Simulation summary

When Sr₃As₄ (101) (space group Fdd2, no. 43) (terminated by As over As and Sr and, on the other side, terminated by As over As and 2 Sr) is calculated with r2SCAN+rVV10, the average surface energy is 0.78 J m-2 and the average isotropic surface stress (positive = tensile) is 0.5 N/m. When Zr₄Co₄Ge₇ (101) (space group I4/mmm, no. 139) (terminated by Zr₂Ge₂ over 2 Co and, on the other side, terminated by 2 Co over ZrGe₃) is calculated with r2SCAN meta-GGA, the average surface energy is 1.75 J m-2 and the average isotropic surface stress (positive = tensile) is 0.9 N/m. We ran r2SCAN meta-GGA on the (001) surface of Sr2MgAu4Al3 (space group P-4m2) (ending in Al over 2 Au and, on the other side, ending in Sr over Au) and found that its average surface energy is 1.02 J m-2 and its average isotropic surface stress (positive = tensile) is 0.5 N/m. We ran r2SCAN+U on Sr₂MnZrO₆ (311) (space group Fm3̄m, no. 225) (terminated by SrO₂ (out of SrO₃) over Zr and, on the other side, terminated by O (out of SrO₃) over Mn, SrO₃ and Zr) and found that its average surface energy is 1.56 J m-2, its ESS − EV (filled surface states) is 0.59 eV and its average isotropic surface stress (positive = tensile) is 0.8 N/m. We ran r2SCAN meta-GGA on the (110) surface of Mg4RhCu (space group I422) (ending in half a plane of Mg over Mg) and found that its average surface energy is 1.18 J m-2 and its average isotropic surface stress (positive = tensile) is 0.6 N/m. When the (0001) surface of LaPd6Ga4 (space group P-6m2) (ending in LaPd3Ga over Pd3Ga3 and, on the other side, ending in Pd3Ga3 over LaPd3Ga) is calculated with r2SCAN meta-GGA, the average surface energy is 1.33 J m-2 and the average isotropic surface stress (positive = tensile) is 1.8 N/m. We ran r2SCAN meta-GGA on the (111) surface of HfPd (space group Pm-3m) (ending in Pd over Hf and, on the other side, ending in Hf over Pd) and found that its average surface energy is 1.76 J m-2 and its average isotropic surface stress (positive = tensile) is 2.4 N/m. When Mg₃HfRh₄ (100) (space group P4/mmm, no. 123) (terminated by Mg₂Rh₂ over MgHfRh₂ and, on the other side, terminated by MgHfRh₂ over Mg₂Rh₂) is calculated with r2SCAN meta-GGA, the average surface energy is 1.87 J m-2 and the average isotropic surface stress (positive = tensile) is 1.5 N/m. We ran r2SCAN meta-GGA on the (11-20) surface of Y3Mg3Ir2Pt (space group P-62m) (ending in half a plane of Mg over 2 Mg and, on the other side, ending in half a plane of Mg over 2 Y) and found that its average surface energy is 1.23 J m-2 and its average isotropic surface stress (positive = tensile) is 1.9 N/m. We ran r2SCAN meta-GGA on the (100) surface of LaRh2Sn4 (space group Pnma) (ending in Sn over RhSn and, on the other side, ending in La over Sn) and found that its average surface energy is 0.89 J m-2 and its average isotropic surface stress (positive = tensile) is 0.8 N/m. We ran r2SCAN meta-GGA on Co₄Ga₃Al (100) (space group P4/mmm, no. 123) (terminated by half a layer of Co over Ga₃Al) and found that its average surface energy is 2.33 J m-2 and its average isotropic surface stress (positive = tensile) is 2.1 N/m. We ran r2SCAN meta-GGA on Mg₃Pd₄In (001) (space group I4/mmm, no. 139) (terminated by 2 Pd over 2 Mg and, on the other side, terminated by MgIn over 2 Pd) and found that its average surface energy is 1.56 J m-2 and its average isotropic surface stress (positive = tensile) is 1.5 N/m.